First-principles data

formula & symmetry & case & method & remark & result \\
\hline
double perovskite Sr2CoReO6 & - & - & r2SCAN meta-GGA & - & computed band-gap energy 0.0 eV \\
Ba$_{2}$F$_{5}$ & Ibam & (010) surface plane & r2SCAN+rVV10 & - & vacuum work function 7.9 eV \\
AuBiAs & P213 & - & r2SCAN meta-GGA & - & mass density 11.07 g/cm3; formation energy ΔE$_{cp}$ relative to the most competing phases 38 meV atom⁻¹; cohesive energy 2.85 eV atom⁻¹; electronic DOS g(E$_{F}$) 0.50 per eV per atom \\
AgHg$_{2}$InSe$_{4}$ & I-42m & - & the study of doping limits (r2SCAN, against HSE06's band edges) & - & p-type dopability limit above the valence band edge 0.35 eV; n-type doping limit below the CBM -0.70 eV \\
CsHgHF$_{6}$ & Cm & - & HSE06 hybrid DFT & - & computed smallest direct band-gap energy E$_{g}$,dir 2.06 eV \\
Lu$_{2}$CoGa$_{3}$ & P-3m1 & (11-21) surface plane & r2SCAN meta-GGA & perhaps lowered by a distortion & surface energy 1.5 J/m² \\
Rb$_{2}$KFeF$_{6}$ & Fm-3m & - & r2SCAN+U & - & enthalpy of formation -2.9 eV atom⁻¹ \\
Nb$_{3}$Mo$_{3}$Al$_{2}$ & R32 & - & r2SCAN meta-GGA & - & volume 16 Å^3/atom \\
Zn$_{2}$InBi$_{5}$ & Cm & - & r2SCAN+rVV10 & - & enthalpy of formation 0.1 eV atom⁻¹ \\
Sm2NiRh & P21/m & - & r2SCAN meta-GGA & - & enthalpy of formation -0.6 eV atom⁻¹ \\
ZnGa$_{10}$O$_{16}$ & R3m & - & HSE06 hybrid DFT & - & computed band-gap energy 4.0 eV \\
Al$_{8}$SbP$_{7}$ & F-43m & - & HSE06 hybrid DFT & - & computed band-gap energy 1.5 eV \\